DFT results

| Formula | Symmetry | Theory | Formation energy [eV per atom] |
|---|---|---|---|
| Sr2Au2Bi | Cmmm, #65 | PET-OMat-S (machine-learned potential) | -0.80 |
| Na2CdSTe | P3m1 | DFT-PBEsol | -0.82 |